Sr2Rh3 intermetallic [Cmce] was studied in r2SCAN, where its heat of formation equals -0.26 eV per atom.